{"formula": "TiS2", "sg": "R-3m", "xc": "r²SCAN+rVV10", "calculated monolayer band gap [eV]": 0.29, "calculated minimum direct band gap of the monolayer [eV]": 0.62}
{"formula": "As₂Se₂S", "sg": "R-3m, #166", "xc": "hybrid DFT (HSE06)", "calculated monolayer band gap [eV]": 1.29}
{"formula": "PbO", "sg": "Pnma, #62", "xc": "hybrid DFT (HSE06)", "calculated monolayer band gap [eV]": 3.46}
{"formula": "V2MoTe6", "sg": "C2/m", "xc": "r²SCAN+rVV10", "calculated monolayer band gap [eV]": 0.12, "calculated minimum direct band gap of the monolayer [eV]": 0.14, "calculated monolayer band gap with spin-orbit coupling [eV]": 0.10}
{"formula": "LiCe₂Br₆", "sg": "C2/m, #12", "xc": "hybrid DFT (HSE06)", "calculated monolayer band gap [eV]": 0.60}
{"formula": "C10H12CuN2O8S2", "sg": "P21/c", "xc": "hybrid DFT (HSE06)", "calculated monolayer band gap [eV]": 4.40}
{"formula": "ordered Cd₀.₇₅Zn₀.₂₅Cl₂", "sg": "R-3m, #166", "xc": "hybrid DFT (HSE06)", "calculated monolayer band gap [eV]": 5.52}
{"formula": "Mg3(TeO3)2Cl2", "sg": "C2/m", "xc": "r²SCAN+rVV10", "calculated monolayer band gap [eV]": 4.57, "calculated minimum direct band gap of the monolayer [eV]": 4.58, "calculated monolayer band gap with spin-orbit coupling [eV]": 4.53}
{"formula": "C₇H₇NO₆Zn", "sg": "C2/c, #15", "xc": "hybrid DFT (HSE06)", "calculated monolayer band gap [eV]": 5.11}
{"formula": "NaSbI4", "sg": "C2/m", "xc": "hybrid DFT (HSE06)", "calculated monolayer band gap [eV]": 2.40}
{"formula": "HfNAt", "sg": "Pmmn", "xc": "hybrid DFT (HSE06)", "calculated monolayer band gap [eV]": 2.08}
{"formula": "TaRuS4", "sg": "Pmn21", "xc": "r²SCAN+rVV10", "calculated monolayer band gap [eV]": 0.00}
{"formula": "Fe₂VS₃", "sg": "P2₁/m, #11", "xc": "r²SCAN+rVV10", "calculated monolayer band gap [eV]": 0.44, "calculated minimum direct band gap of the monolayer [eV]": 0.44}
{"formula": "BSe", "sg": "P-3m1, #164", "xc": "hybrid DFT (HSE06)", "calculated monolayer band gap [eV]": 3.86}
{"formula": "BS", "sg": "P-3m1, #164", "xc": "hybrid DFT (HSE06)", "calculated monolayer band gap [eV]": 3.98}
{"formula": "GdIrCl₆", "sg": "C2, #5", "xc": "r²SCAN+rVV10", "calculated monolayer band gap [eV]": 2.64, "calculated lowest spin-allowed direct gap of the isolated layer [eV]": 2.68, "calculated monolayer band gap with spin-orbit coupling [eV]": 2.35}
{"formula": "TlReO₂F₄", "sg": "P-42₁m, #113", "xc": "hybrid DFT (HSE06)", "calculated monolayer band gap [eV]": 3.84}
{"formula": "In₃TeCl₇", "sg": "Cm, #8", "xc": "hybrid DFT (HSE06)", "calculated monolayer band gap [eV]": 3.45}
{"formula": "C₈H₅KO₄", "sg": "Pca2₁, #29", "xc": "hybrid DFT (HSE06)", "calculated monolayer band gap [eV]": 4.82}
{"formula": "Ta₂SiTe₄", "sg": "P2₁/c, #14", "xc": "hybrid DFT (HSE06)", "calculated monolayer band gap [eV]": 0.82}
{"formula": "Ce₂NI₃", "sg": "C2/m, #12", "xc": "hybrid DFT (HSE06)", "calculated monolayer band gap [eV]": 1.69}
{"formula": "Mn2BrCl3", "sg": "C2/m", "xc": "r²SCAN+U+rVV10", "calculated monolayer band gap [eV]": 3.64, "calculated lowest spin-allowed direct gap of the isolated layer [eV]": 4.55}
{"formula": "InSbS4", "sg": "P2/m", "xc": "hybrid DFT (HSE06)", "calculated monolayer band gap [eV]": 1.34}
{"formula": "CsLiO", "sg": "Cmce, #64", "xc": "r²SCAN+rVV10", "calculated monolayer band gap [eV]": 1.31, "calculated minimum direct band gap of the monolayer [eV]": 1.32}
{"formula": "Mg₂Ga₂SeS₄", "sg": "P-3m1, #164", "xc": "r²SCAN+rVV10", "calculated monolayer band gap [eV]": 1.02}
{"formula": "TeS₂", "sg": "P-3m1, #164", "xc": "r²SCAN+rVV10", "calculated monolayer band gap [eV]": 0.75, "calculated minimum direct band gap of the monolayer [eV]": 1.47, "calculated monolayer band gap with spin-orbit coupling [eV]": 0.67}
{"formula": "GaSiTe₃", "sg": "P-31m, #162", "xc": "hybrid DFT (HSE06)", "calculated monolayer band gap [eV]": 1.10}
{"formula": "AuAlS2", "sg": "Pccm", "xc": "hybrid DFT (HSE06)", "calculated monolayer band gap [eV]": 2.87}
{"formula": "NiTe₂", "sg": "P-3m1, #164", "xc": "r²SCAN+rVV10", "calculated monolayer band gap [eV]": 0.00}
{"formula": "Sb₂OSeS", "sg": "C2/m, #12", "xc": "hybrid DFT (HSE06)", "calculated monolayer band gap [eV]": 2.47}
{"formula": "Mn2VBr6", "sg": "C2/m", "xc": "r²SCAN+U+rVV10", "calculated monolayer band gap [eV]": 2.87, "calculated lowest spin-allowed direct gap of the isolated layer [eV]": 2.88}
{"formula": "Sn3VBr8", "sg": "R-3m", "xc": "hybrid DFT (HSE06)", "calculated monolayer band gap [eV]": 2.72}